Simulation summary

ScSbI6, freestanding sheet
functional: hybrid DFT (HSE06)
IP: 6.51 eV

Bi2Sb2Te3Se3, sheet, -1.6% biaxial strain in its plane
functional: DFT (PBE)
IP: 5.17 eV

GeTiO3, freestanding sheet
functional: DFT (PBE)
IP: 5.69 eV

GeS, sheet
functional: RPBE
IP: 5.04 eV